First-principles data

| crystal | case | theory | remark | result |
|---|---|---|---|---|
| YC2 on SiGe(110) | - | r²SCAN with HSE06 band edges | this method failed its lab check | electron barrier 0.70 eV; hole barrier 0.33 eV |
| NiAs-type RhTe(10-11) on an InSe(0001) [P-6m2] substrate | - | r²SCAN+rVV10 with HSE06 band edges | this method failed a lab check: a barrier's change between two metals on one substrate | electron barrier 0.09 eV; hole barrier 1.01 eV |
| La3In on InP(110) | - | r²SCAN with HSE06 band edges | this method failed its lab check | electron barrier 0.28 eV; hole barrier 1.05 eV |
| Re on ZnO(10-10) | - | r²SCAN with HSE06 band edges | this method failed its lab check | electron barrier -0.06 eV; hole barrier 2.56 eV |
| monoclinic SrGa4O7(100) on an orthorhombic PtF4(010) substrate | - | r²SCAN+rVV10 | - | work of separation 1.63 J/m²; shortest distance across 1.98 Å; interface dipole -7.36 eV |
| Au(001) on WSi2(110) (molybdenum disilicide structure) | - | r²SCAN+rVV10 | - | work of separation 2.64 J/m²; work of adhesion (at most twice the metal's surface energy) 2.64 J/m²; spacing 2.10 Å |
| NbCr2 on Cd2SeTe(001) | - | r²SCAN with HSE06 band edges | this method failed its lab check | electron barrier -0.09 eV; hole barrier 1.19 eV |
| Fm-3m Mg2Ge(111) on P-3c1 Mg4Ta2O9(0001) | - | r²SCAN+rVV10 with HSE06 band edges | - | valence offset (film less substrate) 4.91 eV; conduction offset (film less substrate) -0.56 eV |
| Ru(0001)/LiCl(001) | - | r²SCAN+rVV10 | this method failed a lab check: a work of adhesion's change between two substrates | work of separation 0.52 J/m²; work of adhesion (at most twice the metal's surface energy) 0.52 J/m²; contact angle 147 degrees |
| vertical PtTe2/PtTeSe heterostructure of monolayers | - | HSE06 with r²SCAN's spin-orbit shift | unreliable, as it has next to no gap | calculated lower sheet's gap 1.131 eV; calculated upper sheet's gap 0.646 eV |
| Cu3Au(111)/ZnF2(100) | - | r²SCAN+rVV10 | - | spacing 1.98 Å |
| CaHf0.5Zr0.5O3/PbSnO3 interface on PbSnO3(001) | - | a dielectric-dependent hybrid with spin–orbit coupling | - | hole barrier from the first layer into the second -0.985 eV; calculated first layer's gap 6.286 eV; calculated second layer's gap 3.003 eV |
| hexagonal Si3N4(0001) on a single-layer GaSe substrate | - | r²SCAN+rVV10 | an idealized interface; this method failed its lab check | inverse interface capacitance with frozen ions 1.9 m²/F; added equivalent oxide thickness with frozen ions 0.6 Å |
| VPd3/BP(001) stack | - | r2SCAN | - | interface energy 0.54 J/m² |
| rhombohedral GeSb2Te4(0001) on a trigonal Ho2O2Se(0001) substrate | - | r²SCAN+rVV10 | - | work of separation 0.34 J/m²; shortest distance across 3.21 Å; interface dipole -0.05 eV |
| trigonal La2O3(0001) on an orthorhombic ScAlN2(010) [wurtzite (10-10)] substrate | - | r²SCAN+rVV10 | - | work of separation 1.68 J/m²; shortest distance across 2.01 Å; interface dipole 0.32 eV |
| K0.5Na0.5Ta0.5Nb0.5O3/Y0.5La0.5ScO3 interface on KSbO3(001) | - | a dielectric-dependent hybrid with spin–orbit coupling | - | hole barrier from the first layer into the second 0.028 eV; calculated first layer's gap 3.421 eV; calculated second layer's gap 6.343 eV |
| tetragonal Ca4Sb2O(001)/tetragonal SnF4(001) | - | r²SCAN+rVV10 with HSE06 band edges | - | valence offset (film less substrate) 5.78 eV; conduction offset (film less substrate) 1.60 eV |
| cubic LaRu2(100) on a tetragonal Ba2HfS4(001) substrate | - | r²SCAN+rVV10 | - | shortest distance across 2.36 Å; interface dipole 1.21 eV |
| amorphous Zr0.8Sr0.2O1.8 on GaN | - | r²SCAN with hybrid band edges | a learned potential made the glass; this method failed a lab check: barrier for electrons | electron barrier 1.583 eV |
| C substituting for Si at the C54-TiSi2(311)/Si(111) interface | impurity sheet density 1.3×10¹⁴ cm⁻² | HSE06 | another sort of site lies lower; a lone dopant may differ; an idealized interface; the same calculation in r2SCAN failed its lab check | shift of the electron barrier (doped less clean) 0.04 eV |
| Cmc21 Si2N2O(110) on Pmc21 InGaN2(010) [wurtzite (10-10)] | - | r²SCAN+rVV10 with HSE06 band edges | - | valence offset (film less substrate) -1.55 eV; conduction offset (film less substrate) 3.51 eV |
| oP10-CrB4(100) on a perovskite SrBiO3(011) substrate | - | r²SCAN+rVV10 | - | shortest distance across 1.68 Å; interface dipole 0.51 eV |
| Nb3V on an amorphous ZrO2 substrate | - | r²SCAN with HSE06 band edges | a learned potential made the glass; doubtful | hole barrier 3.983 eV |